| compound | theory | separation work [J/m²] | shortest film–substrate distance [Å] | interface dipole (ID) [eV] |
|---|---|---|---|---|
| Ag2ZnSnS4(001) with a Cu2ZnGeSe4(001) overlayer | r2SCAN+rVV10 | 1.03 | 2.28 | 0.25 |
| BP(111)B with a hexagonal BN(0001) overlayer | r2SCAN+rVV10 | 0.37 | 2.88 | -0.50 |